Computed values

r2SCAN+rVV10 predicts that a surface Al atom (bonded to 6 Ni and 2 Al, and to O of the adsorbate; 0.2 Å above the adsorbate-free surface's top heavy atom) beside intact adsorbed EtOH on clean NiAl(110) surface (surface concentration Γ = 1.08 nm⁻²) has a shortest Al-Ni bond distance of 2.50 angstrom, a largest bonded Al–Ni distance of 2.67 angstrom, an Al-Al bond length (min) of 2.87 angstrom, a max. Al-Al bond distance of 2.88 angstrom and a surface–adsorbate Al–O bond length of 1.98 angstrom.